Computed values

With GAM, we obtain for RbNa2CuO2 (I4/mmm) (remark: doubtful: it relaxed to a cell whose proportions differ from the given one's by over 8%) a lowest optical phonon frequency at Γ (imaginary shown as negative) of 68.14 cm-1.